Sr5CaHfO8 (Immm) by DFT (LDA) (remark: doubtful: it includes the strain energy of another functional's geometry) → mixing energy relative to Sr₆HfO₈ and Ca₆HfO₈ in the Fm3̄m structure 13.20 meV per atom